Computed values

La$_2$CuSi [P2$_1$/m] by r²SCAN → calculated band gap 0.00 eV
Ru$_2$Rh$_4$Pd [R$\bar{3}$m] by r²SCAN → calculated band gap 0.00 eV
SrMnIrAs$_2$ [I$\bar{4}$m2] by HSE → calculated band gap 0.00 eV
FrTlF$_3$ [Fm$\bar{3}$m] by HSE → calculated band gap 3.45 eV
Rb$_2$TiCl$_4$ [I4/mmm] by HSE → calculated band gap 2.60 eV
Sc$_{11}$Sb$_3$O$_{24}$ [P1] by HSE → calculated band gap 4.72 eV
Pa(SeO$_3$)$_2$F [C2/c] by HSE → calculated band gap 4.37 eV
CeMo2SbO9 [C2/c] by HSE → calculated band gap 2.75 eV
MgMn$_5$O$_7$F [R3m] by HSE → calculated band gap 2.42 eV
Fr$_2$LuAgBr$_6$ [Fm$\bar{3}$m] by HSE → calculated band gap 4.33 eV
Y2Co2Ge2C [C2/m] by HSE → calculated band gap 0.00 eV
PtInGe [C2/m] by r²SCAN → calculated band gap 0.00 eV
Li$_3$Cr$_2$PuSe$_6$ [C2/m] by HSE → calculated band gap 1.19 eV
KCu$_3$Te$_2$ [C2/m] by HSE → calculated band gap 1.36 eV
MgH$_2$P$_2$O$_7$ [C2/c] by HSE → calculated band gap 7.94 eV
CmWN$_3$ [Ama2] by HSE → calculated band gap 2.39 eV
KCdIrCl$_6$ [P312] by HSE → calculated band gap 3.77 eV
Ca$_2$LaScSe$_4$ [P2/m] by HSE → calculated band gap 0.00 eV
V$_4$AuSiC$_2$ [P$\bar{6}$m2] by r²SCAN → calculated band gap 0.00 eV
orthorhombic CaCe2N4Pu [#74] by HSE → calculated band gap 0.00 eV
C$_{16}$H$_{16}$O$_6$ [P$\bar{1}$] by HSE → calculated band gap 3.81 eV
Mg$_8$AgAu$_2$ [Immm] by r²SCAN → calculated band gap 0.00 eV
FeGe$_2$O$_4$ [Imma] by HSE → calculated band gap 1.69 eV
BaPd$_2$BiSb [P2$_1$/m] by HSE → calculated band gap 0.00 eV